Calculations on the Mo_{i} defect in galena (lead(II) sulfide) [Fm-3m, #225] with r2SCAN+rVV10 (remark: the spin is unsure; a lower state may be missing) yield a μ_Mo in the PAW sphere at defect charge state q = +2 of 2.51 μ_B and a μ_Mo in the PAW sphere at defect charge state q = +1 of 2.87 μ_B.